At the LAK on r²SCAN geometries level, an O atom (neighbours Zn at 1.93 Å (which has 3 O), Zn at 1.98 Å (4 O), Zn at 2.07 Å (5 O), In at 2.41 Å (6 O); 4.96 Å from the defect) at an O vacancy holding one H (charge 0; as H on metal; the missing O was bonded to 3 In and 1 Ga; nearest metals Ga at 1.9 Å, In at 2.6 Å, In at 2.6 Å, In at 3.2 Å and Ga at 3.2 Å) in amorphous InGaZnO4 of low density (5.53 g/cm³) (remark: a learned potential made the glass; this form is never the stable one in HSE06) shows a Ns↑ − Ns↓ in the atom's PAW sphere of 0.003 electrons and a np↑ − np↓ within the atomic PAW sphere of 0.071 electrons.